Compound  Symmetry  System  Method  Defect formation energy at the valence band maximum (q = +1) [eV]  Defect formation energy at the valence band maximum (q = 0) [eV]  Defect formation energy at the valence band maximum (q = -1) [eV]
bismuth zinc vanadium oxide (BiZn2VO6)  P-1, #2  zinc-on-bismuth antisite, at the chemical potential limit most favorable to the defect  r²SCAN with HSE06 band edges  2.10  2.19  3.43